Calculated properties

WC run on fcc Ag, substitutional gadolinium atom, 1 in 27 (remark: doubtful) finished: density of electronic states g(E) within roughly 0.4 eV on either side of the Fermi level = 0.382 states/eV per atom, spin polarisation in the vicinity of the Fermi level = -23.72 %
r²SCAN run on In4GeS3 [Pmmn], Au substituting for Ge, 1 in 4 finished: lattice parameter a = 5.624 Å, unit-cell parameter b = 8.966 Å, c-axis lattice parameter = 8.365 Å, mean distance between the dopant and its 5 nearest neighbours = 2.672 Å, volumetric strain based on volume per atom = 0.660 %
LDA run on Br6KNaTe [P312], (11-20) surface plane, 14.7 Å film finished: calculated min. direct gap = 0.962 eV
HSE run on Sc5Si3 [P63/mcm], arsenic-on-scandium substitution (8-fold site), 1 in 20 finished: density of electronic states g(E) within roughly 0.4 eV on either side of the Fermi level = 0.442 states/eV per atom
GGA-PBEsol run on ordered LiCl0.75Br0.25 [Pm-3m], magnesium-on-lithium substitution (next to 6 Cl), 1 in 32 finished: strong-absorption onset (α = 10 μm⁻¹) = 6.377 eV, power reflection coefficient at 589 nm = 9.330 %, optical constant n at 589 nm = 1.877, k (589 nm) = 0.063, optical constant n at 193 nm = 2.759, k (193 nm) = 0.180
r²SCAN run on AuMg2Zn3 [R-3m] finished: density of electronic states g(E) within roughly 0.4 eV on either side of the Fermi level = 0.231 states/eV per atom
r²SCAN run on ordered Ga0.4Al0.6P0.6Sb0.4 [Imm2], (010) surface plane, 10.1 Å film finished: surface formation energy = 0.9 J/m²
r²SCAN run on Fe3S8 [R-3], neutral sulfur vacancy (3-fold site), 33-atom cell, S-rich (remark: doubtful: it includes the strain energy of another functional's geometry) finished: E_form = 2.0 eV
BEEF-vdW run on Si3W5 [C2/c], zirconium-on-tungsten substitution (15-fold site), 1 in 20 (remark: doubtful: it includes the strain energy of another functional's geometry) finished: energy of substitution = -1.2 eV
LDA+U run on FMnSe [P3m1], nanosheet, 3 layers (remark: doubtful) finished: workfunction = 6.0 eV
MACE-MPA-0 (machine-learned potential) run on ordered Sn0.3Ge0.7 [Imm2], neutral germanium vacancy (site 3 of 7), 30-atom cell, Sn-rich finished: E_form = 1.8 eV
PBEsol+DMFT run on Cr2MnV [I4/mmm], cadmium-on-manganese substitution, 1 in 8 finished: largest long-lived d-shell local moment in the paramagnetic state = 0.279 μ_B, largest equal-time local magnetic moment of any d shell = 2.035 μ_B
r²SCAN run on HfRuSi [Pnma], (100) surface plane, 15.9 Å film finished: surface formation energy = 2.8 J/m²
r2SCAN+D3(BJ)-ATM run on S3SeVW [P3m1], antimony-on-sulfur substitution (site 1 of 6), 1 in 18 (remark: doubtful: it includes the strain energy of another functional's geometry) finished: energy of substitution = 3.0 eV
GGA-PBEsol run on MgNi5P2 [Immm] finished: volume = 12 Å^3/atom
r²SCAN run on CoGaMo4Se8 [F-43m] finished: density of electronic states g(E) within roughly 0.4 eV on either side of the Fermi level = 0.322 states/eV per atom, spin polarisation in the vicinity of the Fermi level = -84.60 %, highest spin magnetic moment among all atomic sites = 1.325 μ_B
GGA-PBEsol run on GdRuSi [P4/nmm], (100) surface, 8.3 Å film finished: mean distance to the closest neighbouring atom = 2.539 Å, film thickness measured between the outermost atomic centers = 6.425 Å, shortest interatomic distance = 2.384 Å
HSE run on Ti5Si [Cmmm], (100) surface, 3.9 Å film finished: density of electronic states g(E) within roughly 0.2 eV on either side of the Fermi level = 0.742 states/eV per atom
PET-OMat-S (machine-learned potential) run on S4Sc6Te [C2/m] (remark: doubtful: the cell and its end members may not have kept one structure) finished: mixing enthalpy with respect to C2/m Sc6S5 and C2/m Sc6Te5 = 25.80 meV/atom
r²SCAN run on Na2PtTe2 [Cmc21], (100) surface, 7.8 Å film finished: mean distance to the closest neighbouring atom = 2.773 Å, film thickness measured between the outermost atomic centers = 7.255 Å, shortest interatomic distance = 2.592 Å
GGA-PBEsol run on AgCa2In [Fm-3m] finished: lowest zone-center optical phonon frequency (negative if imaginary) = 56.38 cm-1
GGA-PBEsol run on Au2Nb [P6/mmm] finished: heat of formation = -0.2 eV/atom
HISS run on FeAlGe [P4/nmm], (001) surface, 5.5 Å film (remark: doubtful: it includes the strain energy of another functional's geometry) finished: surface formation energy = 1.6 J/m²
HSE run on Ag2MgSSe3Si [Cm], (010) surface plane, 4.1 Å film finished: ionization potential = 6.1 eV